Computed values

When a Ga atom (neighbours O at 1.80, 1.82 and 1.84 Å; H at 1.70 Å; nearest metal Ga at 3.11 Å; 1.7 Å from the defect) at an O vacancy holding one H (charge +1; as H on metal; the missing O was bonded to 2 Ga and 2 Zn; nearest metals Ga at 1.8 Å, Ga at 1.9 Å, Zn at 2.6 Å, Zn at 3.3 Å and Zn at 3.6 Å) in amorphous InGaZnO4 of low density (5.24 g/cm³) is calculated with r2SCAN (remark: not checked against measurements; a learned potential made the glass; without the cell's charged background, about 0.2 eV higher per unit of positive charge; with the core hole its sign may differ), the initial-state Ga 1s binding-energy shift (relative to its element's mean in the defect-free film) is 0.48 eV and the initial-state Ga 1s binding-energy shift (relative to the same atom without the defect) is 0.49 eV.
When a Ga atom (bonded to 5 O; 3.58 Å from the defect) at an O vacancy holding one H (charge +1; as H on metal; the missing O was bonded to 3 Ga; nearest metals Ga at 1.7 Å, Ga at 2.5 Å, Ga at 2.6 Å, Ga at 3.6 Å and Ga at 3.6 Å) in amorphous Ga2O3 is calculated with r2SCAN (remark: not checked against measurements; a learned potential made the glass; includes a lasting rearrangement of the glass; without the cell's charged background, about 0.2 eV higher per unit of positive charge; with the core hole its sign may differ), the initial-state Ga 1s binding-energy shift (relative to its element's mean in the defect-free film) is 0.01 eV and the initial-state Ga 1s binding-energy shift (relative to the same atom without the defect) is 0.13 eV.